DFT results

Formula; Symmetry; Case; Method; V/N [Å³/atom]
intermetallic VAu4; I4/m; -1.2% biaxial strain in the (110) plane; DFT (LDA); 15.9
ordered Mg0.2Zn0.8O; R3m; -; DFT (PBEsol); 11.8